Computed values

| Compound | Symmetry | Case | Method | Remark | Result |
|---|---|---|---|---|---|
| interstitial Mo in amorphous SiOCN containing 11% H | - | charge +1, Fermi level at mid-gap, mean over cells' lowest sites | PBEsol on r2SCAN geometries | not checked against measurements; the glass is a bond-switching model | solution energy relative to bulk Mo 4.82 eV; E$_{sol}$ (ref. free Mo atom) -2.29 eV |
| gas-phase reaction InH2(OSiMe3) → InH + SiMe3(OH) | - | - | transition-state theory on ωB97M-V//PBE0-D3(BJ) | not checked against measurements | log10 k∞ (s⁻¹) at 200 °C -7.8; log10 k∞ (s⁻¹) at 300 °C -4.0; log10 k∞ (s⁻¹) at 400 °C -1.4 |
| tantalum disilicide (TaSi$_{2}$) | P6$_{2}$22, hexagonal | tantalum-on-silicon-site plus silicon monovacancy pair | RPBE | the same calculation in r2SCAN missed its lab check on diffusion in compounds | effective formation energy at 300 °C and exact stoichiometry 3.56 eV |
| amorphous oxide with a metal composition of In:Ga:Zn = 2:1:1 | - | In atom (neighbours O at 2.05, 2.06, 2.13, 2.14 and 2.20 Å; nearest metal In at 3.20 Å; 2.44 Å from the defect) at interstitial H (charge +1; as a hydroxyl; nearest metals Ga at 2.3 Å, In at 2.4 Å, Ga at 2.5 Å, Ga at 2.8 Å and In at 3.0 Å) | LAK on r2SCAN geometries | such values missed their lab check, which had only other elements; a learned potential made the glass; the sign means little, as η is near 1 | ¹¹⁵In C_Q 117 MHz; asymmetry parameter η of the electric field gradient tensor 0.90 |
| fluorine substituting for oxygen in amorphous gallium zinc oxide with Ga:Zn = 1:5 | - | at an O site originally bonded to Zn at 1.93 Å, Zn at 1.95 Å, Zn at 1.95 Å, Zn at 2.02 Å | DD-PBE0 | a learned potential made the glass; not checked against measurements; one site in one model; the ion has left its site, so it's more like an interstitial near a neutral vacancy | charge-state transition level (+/−) under the CBM 0.30 eV |
| zinc(II) oxide (ZnO) | - | Rh incorporated on the Zn sublattice | G0W0 from r2SCAN + r2SCAN relaxation energies | less sure for a partly filled d or f shell; a charge may not be stable; an unsure finite-size correction; the host's gap may be too narrow; a doubtful quasiparticle; not converged with the cell's size; not checked against measurements | charge-state transition level (3+/2+) referenced to the VBM 0.22 eV |
| hydroxylated α-cristobalite SiO$_{2}$(101) with 4.9 single silanols per nm² | - | reaction O-MoOCl3* + H2O → O-MoOCl2(OH)* + HCl (co-reactant's ligand exchange; following O-H* + MoOCl4 → O-MoOCl3* + HCl; the grafted Mo is bonded to one O of the surface), 1.63 nm² cell | r2SCAN+rVV10 | - | transition-state interatomic distance of the Mo–O bond made in the reaction 1.95 angstrom; transition-state interatomic distance of the H–O bond made in the reaction 1.03 angstrom; transition-state interatomic distance of the H–Cl bond made in the reaction 1.49 angstrom; TS bond length of the shorter of the two O–H bonds that are cleaved 1.28 angstrom; TS bond length of the longer of the two O–H bonds that are cleaved 1.47 angstrom; TS bond length of the Mo–Cl bond that is cleaved 3.01 angstrom |
| the aqueous conversion of [HfCl2(OH)2(H2O)2] (distorted octahedral, singlet) to [HfCl2(OH)2(H2O)3] (capped octahedral, singlet) | - | balanced by liquid water | r2SCAN-D4/SMD//B3LYP-D4 with no outer waters | not checked against measurements | standard ΔG at 25 °C 25.8 kJ/mol |
| 4H-SiC(11$\bar{2}$0) that is otherwise covered with H | - | reaction NH2* → NH* + H* (decomposition of an adsorbed fragment; the group's H moves to a surface C atom that is bonded to its site) at two bonded surface atoms (Si-NH2 and bare C), 1.07 nm² cell | RPBE//r2SCAN+rVV10 | r2SCAN+rVV10 missed its lab check on barriers | energy barrier 2.09 eV; reverse barrier height E$_{b}$,rev 1.69 eV |
| yttrium monosilicide (YSi) | Cmcm, orthorhombic | interstitial O | RPBE | not checked against measurements | formation energy relative to the most stable O site in the extreme Y-rich limit, where a native defect has zero formation energy 0.90 eV; formation energy relative to the most stable O site in the extreme Si-rich limit, where a native defect has zero formation energy 0.00 eV; ΔE$_{f}$ relative to the most stable O site (midpoint chemical potentials) 0.00 eV |
| layered hexagonal (held flat) GaN with Mg on 16.7% of the cation sites and Nb on 8.33% of the cation sites | - | stress-free, one quasi-random Ga36Mg8Nb4N48 cell | HSE06 on r2SCAN+rVV10 geometries | not checked against measurements | E$_{VBM}$ − E$_{VBM}$(wurtzite), aligned at the anions 0.42 eV; conduction band edge position relative to the wurtzite conduction band edge, aligned at the anions -0.45 eV |
| dmbd adsorbed on Al-terminated RuAl(100) | - | dmbd: 2,3-dimethylbutadiene | rev-vdW-DF2 | this method missed its lab check | binding energy to the surface (negative if bound) -2.01 eV; formation energy with CH$_{4}$(g) and H$_{2}$(g) as reference states 3.80 eV |